DFT results

r²SCAN+D4 gives monoclinic LiOH·2H2O in Pm, no. 6 a density of 1.40 g/cm³ and an energy above competing phases of 37 meV/atom. GGA-PBEsol gives triclinic ordered Rb0.4Na0.6N3 in P-1, no. 2 a density of 2.17 g/cm³. r2SCAN meta-GGA gives Y3MgH4 in P4/mmm (remark: the magnetic order is undecided) a largest atomic moment of 0.17 μB, a magnetisation of 0.02 T, a size of the spin polarisation at Fermi level of 14 % and a lead of parallel spins over the best other order of 1 meV per magnetic atom. r2SCAN meta-GGA gives hexagonal ZnGdGe in P63/mmc, no. 194 a bulk modulus of 83 GPa. r2SCAN meta-GGA gives tetragonal U2RbO6 in P4/nmm, no. 129 a volume of 17.2 Å³/atom. GGA-PBE gives SbBO3 in P213 a volume of 25.8 Å³/atom. r2SCAN meta-GGA gives rhombohedral CsMgN9 in R-3, no. 148 an energy of formation of -0.07 eV/atom. r2SCAN meta-GGA predicts that Pt5AgP in P4/mmm has a shear modulus of 57 GPa and a Young's modulus of 158 GPa. PBEsol, at 300 K with vibrations predicts that orthorhombic Sn3Pb2NbCs2 in Cmcm, no. 63 has a volume at 300 K with vibrations by PBEsol of 43.50 Å³ per atom. r2SCAN meta-GGA predicts that Co8Ni3Cu3 in P4/mmm (remark: the magnetic order is undecided) has a largest atomic moment of 1.98 μB, a magnetisation of 1.30 T, a size of the spin polarisation at Fermi level of 62 % and a lead of parallel spins over the best other order of 1 meV per magnetic atom. vdW-DF-cx gives trigonal ZrSr2N2 in P-3m1, no. 164 a density of 5.10 g/cm³, an energy above competing phases of 86 meV/atom and a states at Fermi level of 0.35 per eV per atom. r2SCAN meta-GGA gives L10 PdZn in P4/mmm an energy of formation of -0.60 eV/atom. HSE06 hybrid DFT predicts that cubic NaCsGeF6 in F-43m, no. 216 has a calculated least direct gap of 8.40 eV. r2SCAN meta-GGA gives Sr2WO5 in C2/m a density of 6.73 g/cm³, an energy above competing phases of -9 meV/atom and a cohesive energy of 6.19 eV/atom. r2SCAN meta-GGA gives orthorhombic GaAuCs in Cmce, no. 64 a calculated band gap of 0.00 eV. PBEsol+DMFT at 600 K, paramagnetic predicts that Na2RuTaO6 in P21/c (double counting: following, kelvin: 600) has a paramagnet's gap by DMFT of 0.8 eV, a paramagnet's largest lasting local moment along one axis by DMFT of 2.3 μB and a largest instantaneous local moment along one axis by DMFT of 2.61 μB. r²SCAN+U predicts that CdCoTc2O6 in Pmc21 has an energy of formation of -1.54 eV/atom. r2SCAN meta-GGA gives trigonal Ni3TeI5 in P31m, no. 157 a volume of 30.5 Å³/atom. r2SCAN meta-GGA gives LaAcPt2Ge6 in P4mm a density of 9.56 g/cm³, an energy above competing phases of 7 meV/atom, a cohesive energy of 5.00 eV/atom and a states at Fermi level of 0.24 per eV per atom. r²SCAN+rVV10 predicts that rhombohedral CdTeO3 in R-3, no. 148 has a bulk modulus of 38 GPa. GGA-PBE predicts that GdMg9 in R-3m has a net moment of 0.00 μB/atom. r²SCAN+rVV10 predicts that hexagonal Hg3PtRb in P63/mmc, no. 194 has a density of 11.30 g/cm³, an energy above competing phases of 102 meV/atom, a cohesive energy of 2.02 eV/atom and a states at Fermi level of 0.36 per eV per atom. PBEsol+U+V gives monoclinic FeCO3 in C2/c, no. 15 (element: Fe) a mean U by linear response of 7.46 eV, a mean V to the ligands by linear response of 0.94 eV and a d share of the valence-band top by PBEsol+U+V of 17 %. HSEsol predicts that CsPbBr3 in P4/mbm has a calculated least direct gap of 2.26 eV, a density of 4.92 g/cm³ and an energy above competing phases of 4 meV/atom. Experimentally, CsPbBr3 (orthorhombic, Pnma) has a density of 4.86 g/cm³. r²SCAN+U+rVV10 gives CrTiO3 in P-1 a largest atomic moment of 2.45 μB and a magnetisation of 0.00 T. r²SCAN+U predicts that orthorhombic CoCs3O4 in Pmma, no. 51 has a largest atomic moment of 2.84 μB, a magnetisation of 0.00 T and a lead of parallel spins over the best other order of -296 meV per magnetic atom. HSE06 hybrid DFT gives trigonal Tl2CsF3 in P31, no. 144 a calculated least direct gap of 4.71 eV. r²SCAN+U predicts that rock salt NiO has a spin polarisation of a current along its best direction of 0.0 %, a largest altermagnetic splitting of 0.00 eV and a mean altermagnetic splitting of 0.000 eV. HSE06 hybrid DFT gives tetragonal MnKTe2 in I-4m2, no. 119 an energy of formation of -0.71 eV/atom. a learned potential, on a structure that the potential relaxed and DFT didn't gives tetragonal VCu2KO5 in P4mm, no. 99 a volume by a learned potential, on a structure that it relaxed and DFT didn't of 13.87 Å³ per atom, a formation energy by a learned potential, on a structure that it relaxed and DFT didn't of -1.557 eV per atom and an energy above rivals by a learned potential, on a structure that it relaxed and DFT didn't of 141 meV per atom. r2SCAN meta-GGA predicts that ScAuSi in P-6m2 has a shear modulus of 74 GPa and a Young's modulus of 185 GPa. r2SCAN meta-GGA gives tetragonal CuTm2Sb4 in P-4m2, no. 115 (remark: 4f moments left out) a net moment of 0.00 μB/atom.